Simulation summary

CoGaK2O4 (Pm) was studied in DFT-HSE06, where its calculated band-gap energy equals 3.99 eV.

Na4BaP2 (R-3m) (on the lattice of Na4BaAs2) was studied in DFT-HSE06, where its calculated band-gap energy equals 1.35 eV.

Within M08-HX, SnHf2S6 (P-3m1) (at a pressure of 1.5 GPa) is found to have a calculated band-gap energy of 4.14 eV.

Within GW (G0W0 from PBE), HfNa2Cl4Br2 (I4/m) is found to have a calculated band-gap energy of 6.28 eV.

Within PBEsol+DMFT, V4SiS8 (F-43m) (at the lattice parameters of V4SiSe8) is found to have a calculated band-gap energy of 0.00 eV.

Within MS2, BiSnIn2Cu (P3m1) is found to have a calculated band-gap energy of 0.00 eV.

Within DFT-PBEsol, AlAuS2 (P3m1) is found to have a calculated band-gap energy of 1.06 eV.

Within DFT-PBEsol, Al3AgTi4 (I4/mmm) (at the lattice parameters of Sc4AgAl3) is found to have a calculated band-gap energy of 0.00 eV.